NbRuIr$_{2}$ [P4/mmm]; HISS+SOC; volume per atom 14.4 A^3/atom
SrCaO$_{2}$ [I4$_{1}$/amd]; rigid-ion Morse (force field); volume per atom 15.3 A^3/atom
Mg$_{2}$Cd$_{2}$Zn$_{2}$Se$_{3}$S$_{3}$ [P1]; DFT-PBEsol; average high-frequency dielectric constant 5.906; zero-frequency electronic refractive index (directional average) 2.430
Au$_{2}$MgZn [P4/mmm]; SOGGA; volume per atom 16.0 A^3/atom